{"formula": "silicon", "case": "Sb–Pt defect pair (SbSi–PtSi), charge 0, spin 1/2, about Cs symmetry, nucleus: Si with 1 Pt at 2.30 Å and 3 Si at 2.32 to 2.41 Å, 2.3 Å from the atom with the most spin, mean of 2 alike", "xc": "r2SCAN on HSE06 geometries", "remark": "rough, as it's sensitive to the k-mesh; the isotropic part lacks core polarization", "A_iso(²⁹Si) [MHz]": -12.0, "silicon-29 dipolar hyperfine coupling constant (A∥ − A_iso)/2 [MHz]": -4.51}
{"formula": "zinc blende Si0.5Ge0.5", "case": "P–P defect pair (PSi–PGe), an ordered alloy, charge +1, spin 1/2, about C3v symmetry, nucleus: Si with 4 Ge at 2.39 to 2.40 Å, 3.87 Å from the atom with the most spin, mean of 3 alike", "xc": "PBEsol on HSE06 geometries", "remark": "rough, as it's sensitive to the k-mesh; the isotropic part lacks core polarization", "A_iso(²⁹Si) [MHz]": -20.7, "silicon-29 dipolar hyperfine coupling constant (A∥ − A_iso)/2 [MHz]": -1.44}
{"formula": "HfSiO4", "sg": "I41/amd", "case": "Ti on Hf's site next to a vacancy of O, charge +1, spin 1/2, about Cs symmetry, nucleus: Si with 4 O at 1.62 to 1.63 Å, 3.46 Å from the atom with the most spin", "xc": "DD-PBE0 on HSE06 geometries", "remark": "the isotropic part lacks core polarization", "A_iso(²⁹Si) [MHz]": -5.45, "silicon-29 dipolar hyperfine coupling constant (A∥ − A_iso)/2 [MHz]": -0.68}
{"formula": "beta-Si3N4", "sg": "P63/m", "case": "Re on Si's site, charge 0, spin 1/2, about Cs symmetry, nucleus: Si with 4 N at 1.72 to 1.73 Å, 5.28 Å from the atom with the most spin, mean of 2 alike", "xc": "DD-PBE0 on HSE06 geometries", "remark": "the isotropic part lacks core polarization", "A_iso(²⁹Si) [MHz]": -2.50, "silicon-29 dipolar hyperfine coupling constant (A∥ − A_iso)/2 [MHz]": -0.29}